First-principles data

- amorphous SiO2 with a surface OH density of 4.1 nm⁻², reaction O-H* + O-BH2* → (O)2BH* + H2 (later ligand exchange; following O-H* + BH3 → O-BH2* + H2; the grafted B is bonded to one O and one OH of the surface), periodic cell with a 1.45 nm² cross section: transition-state theory on HSE06-D3(BJ)//r²SCAN+rVV10 (remark: r2SCAN+rVV10 missed its lab check on barriers; one patch of a glass that a learned potential made) log₁₀[k(100 °C)/s⁻¹] for the barrier-crossing step 0.2, log₁₀[k(200 °C)/s⁻¹] for the barrier-crossing step 2.9, log₁₀[k(300 °C)/s⁻¹] for the barrier-crossing step 4.6, log₁₀[k(400 °C)/s⁻¹] for the barrier-crossing step 5.9
- gaseous PdCp2, name: bis(cyclopentadienyl)palladium: PBE0-D3(BJ)//ωB97X-D3(BJ) (remark: not checked against measurements; a ground state's spin is unsure; a structure keeps a stray imaginary mode) adiabatic ionization energy 5.90 eV
- cluster of 3 Nb atoms on the bare GaN(10-10) surface, minimum-energy configuration found, non-reacted with the surface: r²SCAN+rVV10 (remark: this method missed its lab check; the intact adatom is only metastable; the flat form isn't level) −E_form per atom of the adsorbed cluster, relative to isolated adatoms (positive = stable) 0.34 eV
- bare θ-TaN(0001), ending in Ta, ordered monolayer of the thiol C6H6S (R-SH → RS* + ½ H2, R = phenyl), 4.48 molecules per square nanometre, with 2 in the computational cell: optB88-vdW on rev-vdW-DF2 geometries (remark: this kind of calculation missed its lab check; such changes were mostly too negative; noisy by about 0.05 eV; a ring has leant over, and binds through its carbons) work function difference (coated minus uncoated) -2.16 eV
- amorphous Y2Si2O7, one triplet O2 molecule, at one cell's bottleneck, in a ring of 2 Y, 3 Si and 5 O atoms, centred 1.28 Å from the nearest atom of the undisturbed glass, closest contact O to O 2.30 Å: transition-state theory on r²SCAN+rVV10 (remark: not checked against measurements; a learned potential made the glass; bonds of the glass change; the search can miss sites where the gas takes an electron or reacts; the gas is partly an ion, which semilocal DFT favours; a lower path may be missing; uncertain by an order of magnitude or more; a real film may be far more permeable) log₁₀[P/(mol m⁻¹ s⁻¹ Pa⁻¹)] (that cell, dilute gas, 25 °C) -65.0, log₁₀[P/(mol m⁻¹ s⁻¹ Pa⁻¹)] (that cell, dilute gas, 200 °C) -46.8, log₁₀[P/(mol m⁻¹ s⁻¹ Pa⁻¹)] (that cell, dilute gas, 400 °C) -37.6, log₁₀[P/(mol m⁻¹ s⁻¹ Pa⁻¹)] (that cell, dilute gas, 900 °C) -28.1
- monolayer of MoS2, one impact of a neutral 25 eV C atom, incident along the normal, on a line that passes 1.44 Å from S at the top and 1.89 Å from S at the top, slab at 0 K, at the moment of the greatest force on the projectile: DFT-r2SCAN (remark: not checked against measurements; one trajectory, not a mean) potential energy relative to the slab at rest and the projectile at infinity 1.86 eV
- InAl3As4 (space group P-43m), interstitial H, an ordered alloy: DD-RSH-CAM (remark: a lower state may be missing; this method missed its lab check) max. stable charge state q 1 e, lowest stable charge state -1 e
- amorphous In-Zn oxide (In:Zn = 1:3), interstitial H (charge 0; as H on metal; nearest metals Zn at 1.7 Å, Zn at 2.0 Å, Zn at 2.0 Å, Zn at 2.7 Å and Zn at 3.1 Å): DFT-HSE06 (remark: not checked against measurements; a learned potential made the glass; the structure isn't a minimum in HSE06) energy of this form relative to the mean of the charge states either side, positive when it is never stable, counting only the hydride at -1 2.07 eV